## monoclinic C$_6$Nb$_3$Ta$_2$Ti (Pm)
r²SCAN results
N(E) within ~0.4 eV of E$_F$: 0.325 states/eV per atom

## tetragonal Al$_2$O$_6$PbSn (P4/mmm)
r²SCAN results
calculated bandgap: 0.00 eV

## shandite-type Pb$_2$Rh$_3$S$_2$, +2% biaxial strain in the (0001) plane
r²SCAN results
N(E) within ~0.2 eV of E$_F$: 0.576 states/eV per atom

## CsAuCuCl3 (Ama2), -0.8% uniaxial strain along [100]
GGA-PBE results
energy relative to the unstrained structure: 0.086 meV/atom
uniaxial normal stress (compression negative): -0.110 GPa